We ran HSE06+BSE on CaLa2ZrO6 (space group R3) (remark: doubtful) and found that its binding energy of the lowest direct exciton is 0.908 eV, its energy of the lowest bright exciton is 5.255 eV and its refractive index at 589 nm with excitons is 2.119.

We ran PBEsol on hexagonal CuAg (space group #187) and found that its bulk modulus is 136 GPa.

We ran PBEsol on hexagonal Ru3Rh (space group #194) and found that its volume is 13 Å³/atom.

We ran r2SCAN+SOC on tetragonal CdSn3S4 (space group #123) and found that its volume is 24 Å³/atom.